Computed values

When a (10-17)-oriented surface of ReNb<sub>4</sub> in R-3m is calculated with r2SCAN, the vacuum work function is 3.73 eV. We ran r2SCAN+rVV10 on the (0001) surface of Gd2NBr2 in P-3m1 and found that its vacuum work function is 4.35 eV. We ran r2SCAN on a (110)-oriented surface of Zn<sub>5</sub>Ca<sub>2</sub>Si in Amm2 and found that its vacuum work function is 3.80 eV. We ran r2SCAN on a (31-1)-oriented surface of RuNb<sub>3</sub>Ta<sub>6</sub> in P2<sub>1</sub>/m and found that its vacuum work function is 4.66 eV. When a (110)-oriented surface of Ni<sub>2</sub>MgLa<sub>2</sub> in P4/mbm (without spin polarization) is calculated with r2SCAN, the vacuum work function is 3.00 eV. We ran r2SCAN+rVV10 on a (101)-oriented surface of Ir<sub>2</sub>LaAs<sub>2</sub> in P4/nmm and found that its vacuum work function is 2.91 eV. We ran r2SCAN on a (0001)-oriented surface of Th<sub>3</sub>CaN<sub>4</sub> in P6<sub>3</sub>/mmc and found that its vacuum work function is 3.01 eV. We ran r2SCAN on a (101)-oriented surface of Al<sub>4</sub>Tb in Imma and found that its vacuum work function is 4.09 eV. When a (20-21)-oriented surface of NiCoSb<sub>2</sub> in P-3m1 is calculated with r2SCAN, the vacuum work function is 4.64 eV. We ran r2SCAN on the (10-2) surface of Ag3CdIn in P21/m and found that its vacuum work function is 4.23 eV. When a (001)-oriented surface of beta′-RuNb is calculated with r2SCAN, the vacuum work function is 3.88 eV. We ran PBEsol on a (001)-oriented surface of dititanium nitride in Cmcm (alternative termination) and found that its vacuum work function is 3.83 eV. When a (01-18)-oriented surface of Rh<sub>4</sub>Ti<sub>3</sub>Li in R-3m is calculated with r2SCAN, the vacuum work function is 4.37 eV. When a (110)-oriented surface of Ag<sub>2</sub>Y in I4/mmm is calculated with r2SCAN+rVV10, the vacuum work function is 3.73 eV. We ran r2SCAN on a (20-23)-oriented surface of Ti<sub>4</sub>SiN<sub>2</sub> in P6<sub>3</sub>/mmc and found that its vacuum work function is 3.53 eV. We ran r2SCAN on a (30-31)-oriented surface of Ga<sub>2</sub>Pt<sub>3</sub>La in P6/mmm and found that its vacuum work function is 3.99 eV. We ran r2SCAN on a (101)-oriented surface of PtHfSi in Pnma and found that its vacuum work function is 3.95 eV. When a (100)-oriented surface of PbPd<sub>5</sub>Sb in P4/mmm is calculated with r2SCAN, the vacuum work function is 4.19 eV. When a (011)-oriented surface of VBa<sub>4</sub>N<sub>4</sub> in P-1 is calculated with r2SCAN+rVV10, the vacuum work function is 2.40 eV. We ran r2SCAN on a (201)-oriented surface of Co<sub>2</sub>FeB in Pnma and found that its vacuum work function is 4.69 eV. When a (332)-oriented surface of AlPtZr<sub>4</sub> in I422 is calculated with r2SCAN, the vacuum work function is 3.93 eV. We ran r2SCAN on a (0001)-oriented surface of Ta<sub>7</sub>Ba<sub>8</sub>O<sub>24</sub> in P-3m1 and found that its vacuum work function is 1.51 eV. When a (10-12)-oriented surface of InHo<sub>2</sub> in P6<sub>3</sub>/mmc is calculated with r2SCAN, the vacuum work function is 3.47 eV. When a (110)-oriented surface of GaNbOs<sub>2</sub> in Fm-3m is calculated with r2SCAN, the vacuum work function is 4.60 eV. We ran LDA on a (211)-oriented surface of Ti<sub>2</sub>Si in I4/mcm and found that its vacuum work function is 4.43 eV. We ran r2SCAN on a (21-1)-oriented surface of Ti<sub>5</sub>N<sub>2</sub> in C2/c and found that its vacuum work function is 3.21 eV. When the (221) surface of Sc8C2N3 in C2/m is calculated with r2SCAN, the vacuum work function is 2.83 eV. When the (103) surface of V2Ru in I4/mmm is calculated with r2SCAN, the vacuum work function is 4.67 eV. When the (100) surface of MnCoGe in Pnma is calculated with r2SCAN, the vacuum work function is 3.95 eV. When a (0001)-oriented surface of Nd<sub>5</sub>Se<sub>4</sub> in R-3m is calculated with r2SCAN, the vacuum work function is 3.24 eV. When a (01-12)-oriented surface of ScLuO<sub>2</sub> in R-3m is calculated with r2SCAN+rVV10, the vacuum work function is 2.58 eV. When a (104)-oriented surface of Al<sub>3</sub>Fe<sub>4</sub>Si in P4/mmm is calculated with r2SCAN, the vacuum work function is 4.63 eV.